Computed values

DFT (r2SCAN) predicts that AmAl₃YbO₇ (Cmm2) has an enthalpy of formation of -3.3 eV/atom.
DFT (r2SCAN) predicts that GaZn₅Ir₆ (Immm) has a number of electrons in occupied 4p states per Ga atom of 2.5 and a Ga 4p-band center vs. EF (occupied states) of -4.48 eV.